First-principles data

Within r²SCAN+rVV10, Mg3FeLu4 [P4/mmm] (lattice parameters set to Lu4FeZn3 values) is found to have a DOS within ~0.2 eV of E_F of 0.724 states/eV per atom.
Within GGA-PBEsol, Cu7Ag [Fm-3m] is found to have a DOS within ~0.2 eV of E_F of 0.313 states/eV per atom, a polycrystalline shear modulus in the Voigt-Reuss-Hill approximation of 59.31 GPa, a VRH-averaged elastic modulus E of 158.0 GPa, a single-crystal elastic constant C11 of 198.1 GPa, a single-crystal elastic constant C12 of 135.9 GPa and a single-crystal elastic constant C44 of 91.20 GPa.